Compound  Symmetry  Case  Method  Remark  Result
θ_O = 0.5 ML on Mo(110), threefold hollow sites, (2×1)  -  band of the symmetric C-H stretch of CH3 bonded to N (one mode per cell) at the reacting site after the step SiMe3(NMe2) → SiMe3* + NMe2*, supercell cross-section 1.1 nm²  DFT (PBEsol)  not checked against measurements; the product may have lower forms  infrared intensity per cell for polarization perpendicular to the surface 5.6 km/mol
(33-62) TB in WC-structured WC  -  -  LAK + Landauer transport  the same calculation in r2SCAN missed its lab check on pure metals' clean boundaries  specific resistance 17.3 fΩ m²; average probability of electron reflection 78.2 %; area-normalized Landauer conductance 0.04505 ×10¹⁵ S/m²
Ti2AlN  #194  Bi diffusing by the vacancy mechanism, Al-site substitutional–vacancy pair, vacancy also on the Al site  DFT (r2SCAN)  not checked against measurements; activation energies built on it missed their lab check  migration barrier within the (001) plane 0.80 eV; highest saddle-point energy for solute jumps, relative to the most stable solute–vacancy pair 0.47 eV
zinc-blende ZnS(110) surface at a H2S coverage of one per top Zn, with one third of the H2S present as SH + H  -  reaction S-H* + InMe3 → S-InMe2* + CH4 (first ligand exchange), periodic surface cell, 1.22 nm²  transition-state theory on HSE06-D3(BJ)//r2SCAN+rVV10  r2SCAN+rVV10 missed its lab check on barriers  lg(k/s⁻¹), adsorbed state → TS, at 100 °C 9.7; lg(k/s⁻¹), adsorbed state → TS, at 200 °C 10.3; lg(k/s⁻¹), adsorbed state → TS, at 300 °C 10.8; lg(k/s⁻¹), adsorbed state → TS, at 400 °C 11.1
alpha-GaN  -  Mn_Ga–As_N complex, q = +2, S = 1, approx. C3v  DD-PBE0 on HSE06 geometries  -  N↑ − N↓ summed over all As atoms -0.12 electrons; N↑ − N↓ summed over all Ga atoms 0.08 electrons; N↑ − N↓ summed over all Mn atoms 2.28 electrons; N↑ − N↓ summed over all N atoms -0.24 electrons
gaseous WCl5(py)⁻  -  triplet, anion of: pentachloro(pyridine)tungsten  ωB97X-D3(BJ)  -  max. bond angle Cl-W-N 180 °
the reaction Al(iPr-amd)(CH3)2* → Al(CH3)2* + iPr-amd* on Al/Cu-terminated θ-CuAl2(101)  -  iPr-amd: N,N'-diisopropylacetamidinate  RPBE//rev-vdW-DF2  the reactant is unbound in this method, so this means little  activation energy (Ea) relative to the adsorbed reactant state 0.18 eV
HfN  #225  Cl_i, most stable site: Cl substituting for N with the N atom pushed out, Cl with 4 N and 6 Hf neighbours, N atoms relaxed off their lattice sites, HCl as Cl source, H2 released  RPBE on rescaled r2SCAN geometries  not checked against measurements; the small cell strains the interstitial, raising its energy  solution energy without ZPE correction 8.33 eV; zero-point-corrected dissolution energy (zero-point term from r²SCAN) 8.35 eV
reaction Ni(EtCp)2* → Ni(EtCp)* + (EtCp)* on Al/Ni-terminated NiAl(110) precovered with 2.4 (EtCp) per nm²  -  cell cross-section 1.64 nm^2  harmonic transition-state theory on rev-vdW-DF2  this method missed its lab check on clean surfaces' barriers; the layer rearranges into a higher form than its reference, and a lower one may exist; the search may have missed a lower arrangement of the layer; DFT didn't follow the whole path; the saddle is mainly another motion than the bond's breaking; may be too fast, as any rise to the separated fragments isn't counted  log10(kf/s⁻¹) at 200 °C -12.4; log10(kf/s⁻¹) at 300 °C -8.2; log10(kf/s⁻¹) at 400 °C -5.3; log10(reaction probability per collision from the gas) at 300 °C, site blocking by the layer ignored -19.9
NbAl3  #139  Ga_Al, energetically preferred site among the inequivalent ones  DFT (r2SCAN)  not checked against measurements  heat of solution of gallium (references: bulk Ga and bulk Al) 0.09 eV
LaF3(0001) surface  -  ligand transfer F* + AlH(CH3)2 → H* + AlF(CH3)2, which hands H to a top La atom (originally bonded to 9 F), 1.33 nm^2 surface supercell  rev-vdW-DF2//r2SCAN+rVV10  not checked against measurements; other bonds change too  E_rxn, isolated reactants to isolated products 0.49 eV; energy of the adsorbed product state with respect to the separated reactants -0.97 eV; reaction energy of the product desorption step 1.47 eV
otherwise clean (10-10)-oriented InN surface  -  reaction H* + H* → H2(g) (recombinative desorption) at two top atoms that face each other across a trough (In-H and N-H), periodic surface cell, 1.61 nm²  r2SCAN+rVV10  not checked against measurements  net reaction energy to the desorbed, separated products 1.63 eV; E_rxn, adsorbed final state, no desorption 1.48 eV; E_des (product) 0.15 eV